crystal & symmetry & case & method & remark & result \\
\hline
MoZrLi$_{2}$O$_{6}$ & R3 & - & AM05+U & - & hole mass (harmonic mean over directions) 2.132 m_e \\
ZrTi3O8 & Cm & +3% biaxial strain in the (010) plane & vdW-DF-C09 & - & hole mass (harmonic mean over directions) 2.268 m_e \\
TiNaKO$_{3}$ & C2/c & uniaxial strain ε = +1.5% along [010] & DFT (PBE) & doubtful & hole mass (harmonic mean over directions) 2.700 m_e \\
caesium calcium hydride & Pm$\bar{3}$m & - & DFT-LDA & - & hole mass (harmonic mean over directions) 0.691 m_e \\
niobia & P2/m & uniaxial strain ε = -3% along [010] & DFT (PBEsol) & - & hole mass (harmonic mean over directions) 1.754 m_e; energy relative to the unstrained cell 13.66 meV/atom; uniaxial stress, positive in tension -8.572 GPa \\
TiZr$_{2}$GeO$_{8}$ & Cm & (100) biaxial strain, ε = +2% & r2SCAN meta-GGA & doubtful & hole mass (harmonic mean over directions) 6.889 m_e \\
NbVO5 & Cm & -1.2% biaxial strain in the (001) plane & DFT (PBEsol) & doubtful & hole mass (harmonic mean over directions) 2.080 m_e \\
Ga$_{2}$InScO$_{6}$ & P$\bar{3}$m1 & - & r2SCAN meta-GGA & - & hole mass (harmonic mean over directions) 2.355 m_e \\
V$_{2}$BiLiO$_{7}$ & C2 & - & r2SCAN meta-GGA & - & hole mass (harmonic mean over directions) 1.384 m_e \\
ZrSi$_{7}$C$_{8}$ & P3m1 & fixed GeSi$_{7}$C$_{8}$ cell & DFT (PBE) & - & hole mass (harmonic mean over directions) 1.964 m_e \\
Ge$_{5}$Si$_{9}$ & R3m & - & DFT (PBEsol) & doubtful: the gap is so narrow that the bands may be inverted & hole mass (harmonic mean over directions) 0.169 m_e \\
Ca$_{2}$SiCO$_{6}$ & R32 & - & DFT (PBEsol) & doubtful & hole mass (harmonic mean over directions) 4.584 m_e \\
GaInHgTe$_{4}$ & I$\bar{4}$ & (001) biaxial strain, ε = +1.5% & r2SCAN meta-GGA & - & hole mass (harmonic mean over directions) 0.220 m_e; energy relative to the unstrained cell 1.386 meV/atom; mean in-plane stress, positive in tension 0.415 GPa \\
VGaHg$_{4}$O$_{8}$ & F222 & shear strain of +1.8% between the [001] and [010] directions & vdW-DF-C09 & doubtful: the differences between the cells may be largely numerical noise or rounding & hole mass (harmonic mean over directions) 2.565 m_e \\
B$_{4}$N$_{3}$P & Imm2 & - & rSCAN & doubtful & hole mass (harmonic mean over directions) 0.421 m_e \\
ordered Si$_{0.5}$Ge$_{0.5}$ & Imm2 & - & GFN1-xTB (tight binding) & doubtful: the gap is so narrow that the bands may be inverted & hole mass (harmonic mean over directions) 0.184 m_e \\
Zn$_{3}$Mg$_{4}$O$_{7}$ & R$\bar{3}$m & +3% strain along the [1$\bar{1}$00] axis, no transverse cell relaxation & r2SCAN meta-GGA & - & hole mass (harmonic mean over directions) 1.297 m_e; energy relative to the unstrained cell 8.212 meV/atom; uniaxial stress, positive in tension 9.277 GPa \\
SnZrBa$_{2}$O$_{6}$ & Fm$\bar{3}$m & +1.5% strain along the [111] axis, no transverse cell relaxation & RPBE & doubtful & hole mass (harmonic mean over directions) 1.214 m_e \\
ordered In$_{0.5}$Ga$_{0.5}$YN$_{2}$ & P$\bar{4}$2m & - & DFT (PBEsol) & - & hole mass (harmonic mean over directions) 1.678 m_e \\
ZrSiC$_{2}$ & P3m1 & - & DFT (PBEsol) & - & hole mass (harmonic mean over directions) 0.697 m_e \\
Sn$_{3}$HfO$_{8}$ & C2/m & (001) biaxial strain, ε = +0.8% & DFT (PBE) & - & hole mass (harmonic mean over directions) 1.663 m_e \\
CdZn$_{2}$Te$_{3}$ & Cmc2$_{1}$ & - & r2SCAN meta-GGA & - & hole mass (harmonic mean over directions) 0.268 m_e \\
ordered SnS$_{0.5}$Se$_{1.5}$ & - & isolated sheet & PW91 & - & hole mass (harmonic mean over directions) 0.381 m_e \\
ordered Sn$_{0.5}$Ge$_{0.5}$O$_{2}$ & P$\bar{4}$2$_{1}$m & shear strain of +1.5% between the [001] and [110] directions & DFT (PBEsol) & - & hole mass (harmonic mean over directions) 1.441 m_e; energy relative to the unstrained cell 0.808 meV/atom; shear stress 1.580 GPa \\
anatase-type stannic oxide & - & - & SCAN & - & hole mass (harmonic mean over directions) 3.027 m_e \\
GeSi3C3Sn & C2 & - & optB88-vdW & doubtful: the k-points may have missed a band edge, or a crossing of bands & hole mass (harmonic mean over directions) 0.569 m_e \\
Ga$_{2}$B$_{2}$N$_{3}$As & Pmm2 & at 2 gigapascals & DFT-LDA & - & hole mass (harmonic mean over directions) 1.088 m_e \\
GaInO$_{3}$ & R3c & (0001) biaxial strain, ε = +3% & GLLB-SC & - & hole mass (harmonic mean over directions) 2.052 m_e \\
Ge5Si & Imm2 & -0.5% biaxial strain in the (001) plane & DFT (PBEsol) & doubtful: the gap is so narrow that the bands may be inverted & hole mass (harmonic mean over directions) 0.066 m_e \\
NbTaO$_{5}$ & P2$_{1}$/m & shear strain of +2.25% between the [010] and [100] directions & DFT (PBE) & - & hole mass (harmonic mean over directions) 2.468 m_e; energy relative to the unstrained cell 1.236 meV/atom; shear stress 1.238 GPa \\
Zn$_{5}$HgS$_{6}$ & Pm & fixed HgZn$_{5}$Se$_{6}$ cell & r2SCAN meta-GGA & - & hole mass (harmonic mean over directions) 0.399 m_e \\
2H-silver indium oxide & P6$_{3}$/mmc & -3% biaxial strain in (0001), no Poisson relaxation & DFT-LDA & doubtful: the gap is so narrow that the bands may be inverted & hole mass (harmonic mean over directions) 1.054 m_e \\